First-principles data

tetragonal TaW2Mo4 [I4mm], (110) facet, 8.9 Å thick film by HSE (remark: doubtful: it includes the strain energy of another functional's geometry) → E_surf 3.42 J/m²
CoPt5 [P-62m], (10-10) surface, 16.4 Å film by HSE (remark: doubtful: it includes the strain energy of another functional's geometry) → E_surf 1.47 J/m²